Calculations on Ag2Ga2SeS3 (C2) with PBEsol, with HSE06's band energies yield an acoustic phonons' share of the electrons' resistance, to the nearest 5% of 5 %, a momentum relaxation time of electrons of 64 fs, an electron mobility from full matrix elements, along the best axis of 640 cm²/(V s), a size of the Seebeck coefficient with 10¹⁸ electrons per cm³, by that model of 240 μV/K, an electrons' density-of-states mass on HSE06's bands of 0.18 mₑ and an acoustic phonons' share of the holes' resistance, to the nearest 5% of 5 %.
Calculations on BeSiP2 (I-42d) (carriers: electrons) with PBEsol, with HSE06's band energies yield an acoustic phonons' share of the electrons' resistance, to the nearest 5% of 35 % and an electrons' density-of-states mass on HSE06's bands of 0.90 mₑ.
With PBEsol, with HSE06's band energies, we obtain for ZrCuSiAs-type LaZnAsO (P4/nmm, No. 129) an acoustic phonons' share of the electrons' resistance, to the nearest 5% of 10 %, a momentum relaxation time of electrons of 26 fs, an electron mobility from full matrix elements, along the best axis of 240 cm²/(V s), a size of the Seebeck coefficient with 10¹⁸ electrons per cm³, by that model of 310 μV/K, an electrons' density-of-states mass on HSE06's bands of 0.31 mₑ and an electron mobility in the basal plane, where the crystal is tetragonal, trigonal or hexagonal of 240 cm²/(V s).
Calculations on BaSm2PtO5 (P4/mbm) with PBEsol, with HSE06's band energies yield an acoustic phonons' share of the electrons' resistance, to the nearest 5% of 5 %, a momentum relaxation time of electrons of 11 fs, an electron mobility from full matrix elements, along the best axis of 29 cm²/(V s), a size of the Seebeck coefficient with 10¹⁸ electrons per cm³, by that model of 460 μV/K, an electrons' density-of-states mass on HSE06's bands of 1.11 mₑ and an electron mobility in the basal plane, where the crystal is tetragonal, trigonal or hexagonal of 29 cm²/(V s).
Calculations on orthorhombic lanthanum scandate with PBEsol, with HSE06's band energies yield an acoustic phonons' share of the electrons' resistance, to the nearest 5% of 5 %, a momentum relaxation time of electrons of 15 fs, an electron mobility from full matrix elements, along the best axis of 22 cm²/(V s), a size of the Seebeck coefficient with 10¹⁸ electrons per cm³, by that model of 480 μV/K, an electrons' density-of-states mass on HSE06's bands of 1.37 mₑ and a weighted electron mobility, the mobility times the density-of-states mass to the power 3/2 of 30 cm²/(V s).
Calculations on Mg2ZnO3 (P-3m1, No. 164) with PBEsol, with HSE06's band energies yield an acoustic phonons' share of the electrons' resistance, to the nearest 5% of 0.00 %, a momentum relaxation time of electrons of 37 fs, an electron mobility from full matrix elements, along the best axis of 210 cm²/(V s), a size of the Seebeck coefficient with 10¹⁸ electrons per cm³, by that model of 310 μV/K, an electrons' density-of-states mass on HSE06's bands of 0.33 mₑ and an electron mobility in the basal plane, where the crystal is tetragonal, trigonal or hexagonal of 180 cm²/(V s).
With PBEsol, with HSE06's band energies, we obtain for Cd3BeS4 (I-42m, No. 121) an acoustic phonons' share of the electrons' resistance, to the nearest 5% of 0.00 %, a momentum relaxation time of electrons of 41 fs, an electron mobility from full matrix elements, along the best axis of 330 cm²/(V s), a size of the Seebeck coefficient with 10¹⁸ electrons per cm³, by that model of 260 μV/K, an electrons' density-of-states mass on HSE06's bands of 0.21 mₑ and an electron mobility in the basal plane, where the crystal is tetragonal, trigonal or hexagonal of 330 cm²/(V s).
Calculations on CdI2-type silicon disulfide with PBEsol, with HSE06's band energies yield an acoustic phonons' share of the electrons' resistance, to the nearest 5% of 30 %, a momentum relaxation time of electrons of 20 fs, an electron mobility from full matrix elements, along the best axis of 130 cm²/(V s), a size of the Seebeck coefficient with 10¹⁸ electrons per cm³, by that model of 530 μV/K, an electrons' density-of-states mass on HSE06's bands of 2.39 mₑ and an electron mobility in the basal plane of 130 cm²/(V s).